1. Y2PCl3 in P4/mmm: PBEsol cell parameter a 5.471 Å, lattice constant c 5.231 Å, ρ 3.342 g cm⁻³, mean nearest-neighbour distance 2.655 Å, smallest first-neighbour distance of yttrium 2.615 Å, d_max from Y to its first coordination shell 2.736 Å
2. CuFeV2O7 (copper iron vanadium oxide) in C2, under biaxial strain of +2.4% in the (010) plane: PBEsol cell parameter a 6.509 Å, unit cell dimension b 8.075 Å, lattice constant c 5.140 Å, ρ 4.229 g cm⁻³, mean nearest-neighbour distance 1.769 Å, smallest first-neighbour distance of iron 1.949 Å